{"compound": "Li2HgSn2F12", "space_group": "Cmm2", "method": "r2SCAN+rVV10", "E_f [eV per atom]": -2.64}
{"compound": "monoclinic Ni2La2O5", "space_group": "C2/c, no. 15", "system": "element: O", "method": "r2SCAN+U", "formation energy of a surface O vacancy [eV]": 3.74}
{"compound": "rhombohedral NdNaS2", "space_group": "R-3m, no. 166", "method": "r2SCAN+rVV10", "E_f [eV per atom]": -2.09}
{"compound": "trigonal CdCa26C27Se9", "space_group": "P3m1, no. 156", "method": "B3LYP", "magnetization M [μB per atom]": 0.00}
{"compound": "(011) orthorhombic GaHgCa2 surface", "space_group": "Pmc21, no. 26", "method": "r²SCAN", "remark": "on the second side of (011), N next to Ca, H to Ca and Ga", "dissociation barrier of adsorbed NH3 (r2SCAN) [eV]": 0.80, "ETS for NH3 dissociation in r2SCAN [eV]": -0.04}
{"compound": "Y3Th2Sn3", "space_group": "P63/mcm", "method": "r²SCAN", "G [GPa]": 40, "E [GPa]": 101}
{"compound": "HgHfO3", "space_group": "P21/m", "system": "(100) surface", "method": "the study of adsorption in HSE06+D4 (starting from r2SCAN's structures)", "adsorption energy E_ads of OH calculated using HSE06 with the D4 dispersion correction [eV]": 2.33}
{"compound": "(21-30) hexagonal Mo3KSe3 surface", "space_group": "P63/m, no. 176", "method": "r2SCAN+rVV10", "surface energy γ [J/m^2]": 0.37}
{"compound": "rhombohedral TcIn22Sc8NiS48", "space_group": "R3, no. 146", "method": "r²SCAN", "B0 [GPa]": 84}
{"compound": "KLi2VTe4", "space_group": "I-42m", "system": "(101) surface", "method": "r2SCAN+rVV10", "surface energy γ [J/m^2]": 0.28}
{"compound": "triclinic Ra2P2S6", "space_group": "P-1, no. 2", "system": "no spin", "method": "r2SCAN+rVV10", "atomic volume [Å³ per atom]": 26.0}
{"compound": "tetragonal SnSr4NaSe4", "space_group": "I-4, no. 82", "method": "r²SCAN", "magnetization M [μB per atom]": 0.00}